First-principles data

monoclinic La5Si2O12 (C2/m, monoclinic) by MACE-MPA-0 (machine-learned potential) => Hill shear modulus 47.91 GPa, isotropic Young's modulus in the Voigt–Reuss–Hill (VRH) scheme 127.8 GPa, VRH Poisson's ratio 0.334, longitudinal sound speed in the polycrystalline material 5.829 km/s, transverse elastic wave velocity in the polycrystal 2.909 km/s, Debye temperature derived from elastic moduli 398.0 K
triclinic In2AlGaSe6 (P1, triclinic) by PET-OMat-S (machine-learned potential) => bulk elastic modulus 22 GPa
monoclinic HfSi3Ge3C7 (Cm, monoclinic) by hybrid DFT (HSE06) => calculated Eg 2.29 eV
hexagonal WMo3S6Te2 (P-6m2, hexagonal), V_Mo⁰ defect (next to 6 S), cell size N_atoms = 36 by r2SCAN+rVV10 => mean outward relaxation of the nearest neighbours around the defect 0.053 Å, maximum host-atom displacement Δr_max 0.329 Å
Hf2TiN2O3 (Amm2) by TASK => calculated largest energy gap near the Fermi level 2.784 eV, calculated E_LUMO − E_HOMO 2.784 eV
monoclinic CsTlTeSe2(0 1 0) surface (C2/m, monoclinic), 5.4 Å thick by PBEsol+D3(BJ) => E_vac − E_VBM 3.76 eV
monoclinic TiMnO4 (P2/c, monoclinic) by r2SCAN+rVV10 (remark: not the ground state) => volume 9.6 Å^3/atom
CsCrSe2 (R-3m), P substituting for Se, 1 in 14 by DFT (r2SCAN) => unit-cell edge length a 3.899 Å, c 23.98 Å, average bond length at the dopant site (3 nearest neighbors) 2.426 Å, per-atom volume change ΔV/V0 -0.472 %